{"compound": "BaCa2Sn", "space_group": "Cmcm", "system": "(001) surface, 13.5 Å film", "method": "r²SCAN+SOC", "D(E) averaged from about 0.2 eV below to about 0.2 eV above EF [states/eV per atom]": 0.917}
{"compound": "AuTi3N", "space_group": "Cmcm", "system": "C_N, 1 in 6", "method": "PBEsol", "substitution energy [eV]": 2.1}
{"compound": "Mg4PdZn2", "space_group": "R-3m", "system": "(0001) surface, 21.6 Å film", "method": "PBEsol", "D(E) averaged from about 0.2 eV below to about 0.2 eV above EF [states/eV per atom]": 0.362}
{"compound": "Ga2IrCr", "space_group": "Fm-3m", "system": "Ru_Ir, 1 in 8", "method": "PET-OMat-S (machine-learned potential)", "substitution energy [eV]": 0.1}